Computed values

Within PBE0-D3(BJ)/SMD//B3LYP-D4 with no outer waters, the aqueous conversion of [Zr(C7H5O3)(OH)3(H2O)2] (distorted octahedral, singlet, ligand bound by 1 carboxyl O, protonated at phenolic O) to [Zr(C7H4O3)(OH)2(H2O)2] (octahedral, singlet, ligand bound by 1 carboxyl O and 1 phenolic O) (balanced by liquid water; ligand, in any protonation state: salicylate) (remark: not checked against measurements) is found to have a standard-state Gibbs free energy change (25 °C) of -2.4 kJ/mol.

An ordered alloy with Mg on 1 of 16 Cu sites in Cu in Fm-3m (neutral Cu15Mg cell of symmetry Im-3m, in tension along [110], other stresses relaxed) was studied in PBEsol, where its true stress at 8.1% elongation equals 4.70 GPa, its true stress at 8.8% elongation equals 4.56 GPa and its true stress at 10% elongation equals 3.93 GPa.

the aqueous cleavage of the Ge-O bond of Ge(OH)3-OSiH3 (a cluster model of SiGe's oxide) by HF2⁻ (2 further explicit waters, etchant at 1 mol/L, associative path) was studied in ωB97M-V/SMD//B3LYP-D4 (remark: this method missed its lab check), where its gas-phase electronic term ΔE‡_gas of the Gibbs energy of activation at 25 °C equals -82.8 kJ/mol, its continuum solvation term of the activation Gibbs energy ΔG‡ at 25 °C equals 50.9 kJ/mol, its ΔZPVE term in ΔG‡ (25 °C) equals 12.6 kJ/mol, its thermal enthalpy component of the free energy barrier at 25 °C equals -0.9 kJ/mol and its activation entropy term −TΔS‡ at 25 °C equals 55.2 kJ/mol.

Substitutional germanium on the lanthanum site paired with substitutional nitrogen on the oxygen site in A-La₂O₃ (charge +1, spin 1/2, on the O site with 4 La at a mean 2.39 Å, about C1 symmetry, nucleus: La with 7 O at 2.34 to 2.88 Å and 1 N at 3.04 Å, 3.04 Å from the atom with the most spin) was studied in DD-PBE0 on HSE06 geometries (remark: this charge is never the stable one; the isotropic part lacks core polarization), where its ¹³⁹La Fermi contact hyperfine coupling equals -12.0 MHz and its lanthanum-139 axial hyperfine parameter b (with A∥ = a + 2b) equals -0.32 MHz.

Within r2SCAN, the recoil ejection of GeF from the surface of initially clean asymmetric-dimer Ge(100)-p(2×2) with HF added to a coverage of 1.6 × 10¹⁴ cm⁻² (1.28 nm² cell, 0 K, initial velocity along the outward normal given to the whole GeF unit, which is anchored by 3 Ge-Ge bonds and whose Ge sits 1.68 Å below the top atom) (remark: Bader's method divides the host's own bonds unreliably) is found to have a net atomic charge from Bader analysis of the Ge atom about to be kicked of 0.63 e and an average Bader charge on the bonded Ge neighbours prior to recoil of 0.06 e.

Within PBEsol + Landauer transport, P at the Σ3 (112)[1-10] symmetric tilt grain boundary (coherent twin) in bcc W (substituting for W, 8.13 solute atoms per nm²) (remark: the same calculation in r2SCAN missed its lab check on pure metals' clean boundaries; the solute changed the boundary's structure; may not be converged) is found to have an excess specific resistance relative to the clean boundary of 0.849 fΩ m², a RA product of 1.81 fΩ m², an average electron reflection coefficient of 62.6 % and a G/A (Landauer) of 0.3451 ×10¹⁵ S/m².

Within PBEsol ΔSCF on HSE06 geometries, an O atom (bonded to 1 H at 0.98 Å, 1 Ga at 1.96 Å, 1 Zn at 1.97 Å and 1 In at 2.26 Å; bonded to the added H; 4.9 Å into the amorphous InGaZnO4 from the interface) at an O vacancy with added 2 H (charge +4; 5.5 Å into the amorphous InGaZnO4 from the interface) in a stack of amorphous InGaZnO₄ with an amorphous HfO₂ overlayer (remark: atoms' shifts narrowly missed their lab check; one small model of the interface; includes a wider rearrangement of the stack; atoms move off their sites; the passivant doesn't stay bonded at the defect) is found to have an O 1s chemical shift relative to the same atom in the absence of the defect of 1.93 eV, an initial-state term of ΔE_B(O 1s) relative to the same atom in the defect-free model of 1.31 eV and an O 1s chemical shift due to final-state effects, relative to the same atom in the defect-free system of 0.62 eV.

A Ta atom (bonded to 5 N, and to O of the surface) of intact adsorbed Ta(NMe2)5 on amorphous HfO2 with 6.7 OH per nm² (coverage 0.84 per nm²) was studied in HSE06 ΔSCF on r2SCAN+rVV10 geometries (remark: its lab check passed, but had no case like this; one small patch, and a learned potential made the glass; its calibration, in a metal, may not carry over; a bond of the surface opens; less sure for a transition metal in a compound), where its Ta 4f7/2 binding energy (referenced to the vacuum level of the adsorbate-free surface, calibrated to one measured line) equals 29.43 eV.

An O atom (bonded to 4 Zn; 3.66 Å from the defect) at interstitial H (charge +1; as a hydroxyl; nearest metals Zn at 2.4 Å, Zn at 2.4 Å, Zn at 2.6 Å, In at 2.6 Å and In at 2.9 Å) in amorphous In-Zn oxide (In:Zn = 1:3) was studied in LAK on r2SCAN geometries (remark: such values missed their lab check; a learned potential made the glass), where its C_Q(¹⁷O) equals -2.12 MHz.

Within rev-vdW-DF2, adsorbed CH₃C(CH)C(CH)CH₃ on Al/Ru-terminated RuAl(110) is found to have a shortest C-Ru distance (adsorbate C, surface Ru) of 2.06 angstrom, a shortest C-Al distance (adsorbate C, surface Al) of 2.17 angstrom, a shortest H-Ru distance (adsorbate H, surface Ru) of 1.88 angstrom, a r(C–H) within the adsorbate of 1.19 angstrom and a longest intra-adsorbate C-C bond length of 1.50 angstrom.

the surface reaction RhCl(PF₃)₂_ads → Rh(PF₃)₂_ads + Cl_ads on Rh(211) with 7.9 × 10¹⁴ cm⁻² of preadsorbed O (slab cell with a surface area of 1.78 nm²) was studied in harmonic transition-state theory on RPBE//rev-vdW-DF2 (remark: the surface itself rearranges; the layer rearranges into a higher form than its reference, and a lower one may exist; it may split as it lands; the barrier may be far too high, as the path may not begin at the reactant's lowest pose; the saddle has no imaginary mode on a rigid slab; may be too fast, as any rise to the separated fragments isn't counted), where its log10 of the forward rate coefficient in s⁻¹ at 200 °C equals 4.8, its log10 of the forward rate coefficient in s⁻¹ at 300 °C equals 6.2 and its log10 of the forward rate coefficient in s⁻¹ at 400 °C equals 7.2.

Within ωB97M-V/SMD//B3LYP-D4, the Ti(OH)F₂-OTi(OH)₃ cluster model of TiO₂ in the second intermediate state of titanium–oxygen bond scission by HF₂⁻ in water (3 further explicit waters, etchant at 1 mol/L, a path on which the metal first binds the new group; at this point: with the bond whole and a new group other than water on the metal) is found to have a Wiberg bond order between the central Ti and the leaving O of 1.27, an intrinsic atomic orbital partial charge on the central titanium atom of 1.56 e and an intrinsic atomic orbital (IAO) charge of the departing oxygen of -0.71 e.